DFT results

When hexagonal B2C3N2 (P-6) is calculated with GGA-PBE, the volume is 12.6 Å³ per atom.